Computed values

## sphalerite-type CdSe (110), 4.3 Å thick film
RPBE results
ionization potential: 5.56 eV
lab value: CdSe (wurtzite, P63mc): ionisation energy 6.62 eV ((110) face, photothreshold)

## TaSnS2 (11-20) in P63/mmc, No. 194, 6.6 Å thick film
MACE-MPA-0 (machine-learned potential) results
γ_surf: 1.02 J/m²

## AlNO4 in P21, No. 4
HSE06 results
calculated energy band gap: 7.53 eV

## In2GaAs2Sb in P3m1, No. 156
r2SCAN+D4 results
average DOS within approximately ±0.2 eV of the Fermi level: 0.054 states/eV per atom

## Pb2CdI6 in P3m1
rev-vdW-DF2 results
lattice parameter a: 4.440 angstrom
c-axis length: 21.09 angstrom

## K5Cl3Br2 in C2/m, (100) surface, 19.9 Å film
PET-MAD-S 1.6 (machine-learned potential) results
γ_surf: 0.37 J/m²

## Ga6P5As in Cm, No. 8, neutral Ga vacancy (site 6 of 6), relative to the pure elements, supercell of 36 atoms
PBE+D3(BJ) results
remark: doubtful: it includes the strain energy of another functional's geometry
formation enthalpy: 3.02 eV

## AgGaSeTe (010) in Cm, No. 8, 4.0 Å thick film
r2SCAN+rVV10 results
remark: doubtful: it includes the strain energy of another functional's geometry
γ_surf: 0.37 J/m²

## Na2CoSnO4 in C2/m
r2SCAN results
maximum local spin moment: 2.579 μ_B

## AlGa2As3 in Cm
HSE06@PBE results
calculated max. energy gap near E_F: 1.724 eV
calculated gap between the highest occupied and lowest unoccupied levels: 1.724 eV

## Cd5HgS6 (010) in Cm, No. 8, 18.9 Å thick film
PBE results
electron affinity: 4.79 eV

## Hf3Rh3Si2Ge in P-6, No. 174
MACE-MPA-0 (machine-learned potential) results
remark: doubtful: the cell and its end members may not have kept one structure
alloy formation enthalpy from the P-62m parent compounds HfRhGe and HfRhSi: -4.990 meV/atom

## ScIn2GaO6 in R3, No. 146, Si substituting for Ga, on 1 of 4 sublattice sites
revPBE results
remark: doubtful: it includes the strain energy of another functional's geometry
ΔE_sub: -0.63 eV

## MnFePdNi2Pt3 in Amm2, No. 38
PBEsol results
average DOS within approximately ±0.4 eV of the Fermi level: 0.845 states/eV per atom
electron spin polarization in an energy window around E_F: -16.66 %
maximum local spin moment: 3.625 μ_B

## TaSiAs (100) in P4/nmm, No. 129, 7.0 Å thick film
PBE results
γ_surf: 1.88 J/m²

## FeCoNi2B2 (110) in Fmm2, No. 42, 5.4 Å thick film
PBEsol results
average nearest-neighbor distance ⟨d_NN⟩: 2.015 angstrom
slab thickness between the outermost nuclei: 4.548 angstrom
separation of the closest pair of atoms: 1.947 angstrom

## CdI2-type TiTe2, 2D sheet, 4-layer
r2SCAN+rVV10 results
average DOS within approximately ±0.2 eV of the Fermi level: 0.411 states/eV per atom

## GeSi3 in Pmma, neutral Ge vacancy, 32-atom cell
r2SCAN results
average outward breathing displacement of the defect's nearest neighbours: -0.104 angstrom
maximum displacement of a host atom from its unrelaxed position: 0.367 angstrom

## Ga2S3 in R-3c, No. 167
PW91 results
calculated minimum direct band gap: 0.434 eV
lab value: Ga2S3 (Cc): band gap 2.8 eV

## scotlandite (PbSO3)
HSE06@PBE results
calculated energy band gap: 4.37 eV

## Sb2SeTe2 in R-3m, No. 166, 2D sheet, 2-layer
SevenNet-0+D3(BJ) (machine-learned potential) results
cleavage energy E_cl: 0.52 J/m²

## ordered Al0.75In0.25P0.5As0.25Sb0.25 in Pmm2, No. 25
BLYP results
m_e*: 0.10 m_e

## ordered Mg0.5Zn0.5SnO3 in R3, No. 146, neutral Zn vacancy, 40 atoms/cell
PBE results
average outward breathing displacement of the defect's nearest neighbours: 0.166 angstrom
maximum displacement of a host atom from its unrelaxed position: 0.182 angstrom

## HfTiO4 in I41/a
PBEsol results
ε_∞ (isotropic average): 5.860
zero-frequency electronic refractive index (directional average): 2.421
birefringence Δn (n_e − n_o): -0.193
lab value: HfTiO4 (orthorhombic, Pbcn): refractive index 2.2 (film, at 550 nm, annealed, XPS Hf:Ti 0.38:0.62)